LaCoAl₄ (Pmma) was studied in HSE06 with spin–orbit coupling, where its σ_c/τ (undoped, 300 K) equals 82 ×10¹⁸ per Ω m s, its σ_c/τ (undoped, 600 K) equals 85 ×10¹⁸ per Ω m s and its σ_c/τ (undoped, 900 K) equals 88 ×10¹⁸ per Ω m s.